{"compound": "Na3SbO3", "space_group": "I-43m, #217", "system": "neutral Na monovacancy (VNa), 28 atoms/cell", "method": "PBEsol", "mean outward shift of the defect site's first shell of neighbours [Å]": 0.133, "largest shift of a host atom [Å]": 0.275}
{"compound": "Pb2SSe", "space_group": "R-3m, #166", "system": "neutral Se monovacancy (VSe), 52 atoms/cell", "method": "PBEsol", "mean outward shift of the defect site's first shell of neighbours [Å]": -0.072, "largest shift of a host atom [Å]": 0.097}
{"compound": "kyawthuite (bismuth antimonate)", "space_group": "C2/c, #15", "system": "neutral Sb on the Bi site (SbBi), 36 atoms/cell", "method": "r2SCAN", "mean outward shift of the defect site's first shell of neighbours [Å]": -0.023, "largest shift of a host atom [Å]": 0.101}
{"compound": "CrOBr (chromium oxide bromide)", "space_group": "Pmmn, #59", "system": "neutral Cr monovacancy (VCr), 24 atoms/cell", "method": "rev-vdW-DF2", "mean outward shift of the defect site's first shell of neighbours [Å]": 0.207, "largest shift of a host atom [Å]": 0.273}
{"compound": "BiSb3Se3Te3", "space_group": "Cm, #8", "system": "neutral Sb monovacancy (VSb) (site 1 of 3), 30 atoms/cell", "method": "PBE+D3(BJ)", "mean outward shift of the defect site's first shell of neighbours [Å]": -0.066, "largest shift of a host atom [Å]": 0.167}
{"compound": "In3Al2As2Sb3", "space_group": "Cm, #8", "system": "neutral As monovacancy (VAs) (next to 1 Al and 3 In), 30 atoms/cell", "method": "PBE", "mean outward shift of the defect site's first shell of neighbours [Å]": -0.324, "largest shift of a host atom [Å]": 0.452}
{"compound": "ZrRe2", "space_group": "P63/mmc, #194", "system": "neutral Re monovacancy (VRe) (site 1 of 2), 36 atoms/cell", "method": "PBE", "mean outward shift of the defect site's first shell of neighbours [Å]": -0.058, "largest shift of a host atom [Å]": 0.088}
{"compound": "Na2LiGaAs2", "space_group": "Cmce, #64", "system": "neutral Li on the Na site (LiNa) (site 2 of 2), 24 atoms/cell", "method": "PBE", "mean outward shift of the defect site's first shell of neighbours [Å]": -0.022, "largest shift of a host atom [Å]": 0.062}
{"compound": "InAlP2", "space_group": "P-4m2, #115", "system": "neutral P monovacancy (VP) (next to 4 Al), 32 atoms/cell", "method": "r2SCAN", "mean outward shift of the defect site's first shell of neighbours [Å]": -0.120, "largest shift of a host atom [Å]": 0.148}
{"compound": "WTiS2Te2", "space_group": "P-6m2", "system": "neutral W vacancy, 24-atom cell", "method": "PBE+D3(BJ)", "mean outward shift of the defect site's first shell of neighbours [Å]": 0.035, "largest shift of a host atom [Å]": 0.092}
{"compound": "AgScBr4", "space_group": "R-3m, #166", "system": "neutral Ag monovacancy (VAg), 24 atoms/cell", "method": "PBE+D3(BJ)", "mean outward shift of the defect site's first shell of neighbours [Å]": -0.098, "largest shift of a host atom [Å]": 0.185}
{"compound": "W4Se7Te", "space_group": "P3m1, #156", "system": "neutral Se monovacancy (VSe) (site 6 of 7), 36 atoms/cell", "method": "r2SCAN+rVV10", "mean outward shift of the defect site's first shell of neighbours [Å]": -0.078, "largest shift of a host atom [Å]": 0.084}
{"compound": "AlSb (aluminium antimonide)", "system": "neutral Sb monovacancy (VSb), 32 atoms/cell", "method": "PBEsol", "mean outward shift of the defect site's first shell of neighbours [Å]": -0.369, "largest shift of a host atom [Å]": 0.369}
{"compound": "LaAu", "space_group": "Cmcm, #63", "system": "neutral La monovacancy (VLa), -0.5% biaxial strain in the (001) plane, 24-atom supercell", "method": "PBEsol", "mean outward shift of the defect site's first shell of neighbours [Å]": 0.108, "largest shift of a host atom [Å]": 0.184}
{"compound": "La3Co4Sn13", "space_group": "Pm-3n, #223", "system": "neutral Sn monovacancy (VSn) (12-fold site), 40 atoms/cell", "method": "PBEsol", "mean outward shift of the defect site's first shell of neighbours [Å]": 0.031, "largest shift of a host atom [Å]": 0.041}
{"compound": "w-boron nitride", "system": "neutral B monovacancy (VB), +1.5% biaxial strain in the (0001) plane, 36-atom supercell", "method": "PBEsol", "mean outward shift of the defect site's first shell of neighbours [Å]": 0.165, "largest shift of a host atom [Å]": 0.173}
{"compound": "Al2TaNbN4O2", "space_group": "P1", "system": "neutral O vacancy (next to 1 Al and 1 Ta), 30-atom cell", "method": "PBEsol", "mean outward shift of the defect site's first shell of neighbours [Å]": -0.224, "largest shift of a host atom [Å]": 0.329}
{"compound": "WRuIr2O8", "space_group": "Cmmm, #65", "system": "neutral Ir monovacancy (VIr), 24 atoms/cell", "method": "PBE", "mean outward shift of the defect site's first shell of neighbours [Å]": 0.173, "largest shift of a host atom [Å]": 0.244}
{"compound": "Bi3TeSe2", "space_group": "P3m1", "system": "neutral Se-on-Bi antisite (site 6 of 6), 36-atom cell", "method": "rev-vdW-DF2", "mean outward shift of the defect site's first shell of neighbours [Å]": 0.054, "largest shift of a host atom [Å]": 0.117}
{"compound": "Pb3HgSeTe3", "space_group": "Amm2, #38", "system": "neutral Te monovacancy (VTe) (next to 2 Hg and 4 Pb), 32 atoms/cell", "method": "r2SCAN", "mean outward shift of the defect site's first shell of neighbours [Å]": 0.286, "largest shift of a host atom [Å]": 0.946}
{"compound": "delafossite LaCuO2", "space_group": "R-3m, #166", "system": "neutral Cu monovacancy (VCu), 32 atoms/cell", "method": "PBE", "mean outward shift of the defect site's first shell of neighbours [Å]": 0.217, "largest shift of a host atom [Å]": 0.217}
{"compound": "W3MoS4Se4", "space_group": "P3m1", "system": "neutral Se vacancy (site 2 of 4), 36-atom cell", "method": "PBE+D3(BJ)", "mean outward shift of the defect site's first shell of neighbours [Å]": -0.061, "largest shift of a host atom [Å]": 0.069}
{"compound": "Ni3SO6", "space_group": "R3, #146", "system": "neutral Ni monovacancy (VNi) (site 2 of 3), 40 atoms/cell", "method": "PBE", "mean outward shift of the defect site's first shell of neighbours [Å]": 0.130, "largest shift of a host atom [Å]": 0.180}
{"compound": "Pt10AuAlP2", "space_group": "Pmmm", "system": "neutral Pt vacancy (12-fold site), 28-atom cell", "method": "PBE", "mean outward shift of the defect site's first shell of neighbours [Å]": -0.056, "largest shift of a host atom [Å]": 0.244}
{"compound": "Fe4Co3Ni", "space_group": "I4/mmm, #139", "system": "neutral Ni monovacancy (VNi), 32 atoms/cell", "method": "PBE", "mean outward shift of the defect site's first shell of neighbours [Å]": -0.105, "largest shift of a host atom [Å]": 0.105}
{"compound": "CdHgSe2", "space_group": "P3m1, #156", "system": "neutral Se monovacancy (VSe) (next to 1 Cd and 3 Hg), 36 atoms/cell", "method": "PBE", "mean outward shift of the defect site's first shell of neighbours [Å]": -0.102, "largest shift of a host atom [Å]": 1.753}
{"compound": "HfSiO4 (hafnium(IV) silicate)", "space_group": "Cmmm, #65", "system": "neutral Si monovacancy (VSi), 24 atoms/cell", "method": "PBEsol", "mean outward shift of the defect site's first shell of neighbours [Å]": 0.322, "largest shift of a host atom [Å]": 0.650}
{"compound": "MnP (manganese monophosphide)", "space_group": "Pnma, #62", "system": "neutral P on the Mn site (PMn), 32 atoms/cell", "method": "PBEsol", "mean outward shift of the defect site's first shell of neighbours [Å]": 0.131, "largest shift of a host atom [Å]": 0.263}
{"compound": "KCu3O2", "space_group": "R-3m, #166", "system": "neutral Cu monovacancy (VCu), 24 atoms/cell", "method": "PBEsol", "mean outward shift of the defect site's first shell of neighbours [Å]": 0.290, "largest shift of a host atom [Å]": 1.008}
{"compound": "Ga4P3N", "space_group": "P-43m", "system": "neutral N vacancy, 32-atom cell", "method": "PBE", "mean outward shift of the defect site's first shell of neighbours [Å]": 0.224, "largest shift of a host atom [Å]": 0.224}
{"compound": "C15 NaPt2", "system": "neutral Na monovacancy (VNa), 24 atoms/cell", "method": "r2SCAN", "mean outward shift of the defect site's first shell of neighbours [Å]": -0.025, "largest shift of a host atom [Å]": 0.073}
{"compound": "LiGaS2 (lithium gallium disulfide)", "space_group": "Pmn21, #31", "system": "neutral S monovacancy (VS) (next to 3 Ga and 1 Li), 32 atoms/cell", "method": "PBEsol", "mean outward shift of the defect site's first shell of neighbours [Å]": -0.010, "largest shift of a host atom [Å]": 0.718}